{"compound": "Cd2SeS", "space_group": "P-4m2", "method": "MS2", "remark": "doubtful: it includes the strain energy of another functional's geometry", "mixing enthalpy with respect to F-43m CdS and F-43m CdSe [meV per atom]": 6.019}